DFT results

compound; system; functional; remark; nearest-neighbor distance dNN of the projectile at 0.8 fs [Å]; nearest-neighbor distance dNN of the projectile at 5 fs [Å]; nearest-neighbor distance dNN of the projectile at 9.2 fs [Å]; nearest-neighbor distance dNN of the projectile at 13.4 fs [Å]; nearest-neighbor distance dNN of the projectile at 17.6 fs [Å]; nearest-neighbor distance dNN of the projectile at 21.7 fs [Å]
bare monoclinic HfO2(-111) slab; one impact of a neutral 50 eV Ar atom, off-normal angle 55°, line of incidence missing O at 0.6 Å below the top by 1.49 Å and Hf at 0.9 Å below the top by 0.70 Å, substrate at 0 K, z measured downward from the highest host atom, z < 0 above; r²SCAN molecular dynamics; one trajectory, not a mean; 3.87; 3.50; 3.22; 3.05; 3.02; 2.87